DFT results

Cr3Si-type Mo$_3$Al by optB86b-vdW -> formation energy -0.23 eV per atom
Na2In2GeS6 (space group Cc) by GGA-PBE -> formation energy -0.76 eV per atom
double perovskite La$_2$MgTiO$_6$ by rVV10 -> formation energy -3.50 eV per atom
K3SmAs2S8 (space group C2/c) by PBE+D3 -> formation energy -0.96 eV per atom